First-principles data

When tetragonal CuPd₄Sr₂Ge₃ [P-4m2] is calculated with r2SCAN meta-GGA, the electrons per atom (filled shells, Pd 4d) is 9.4, the band centre from the Fermi level (filled shells, Pd 4d) is -3.44 eV, the electrons per atom (filled shells, Cu 3d) is 9.8, the band centre from the Fermi level (filled shells, Cu 3d) is -2.45 eV, the electrons per atom (filled shells, Ge 4s) is 1.6 and the band centre from the Fermi level (filled shells, Ge 4s) is -8.77 eV.
When monoclinic V₂LaRb₃O₈ [P2₁/m] is calculated with HSE06 hybrid DFT, the calculated least direct gap is 5.38 eV and the calculated band gap with spin-orbit coupling is 5.33 eV.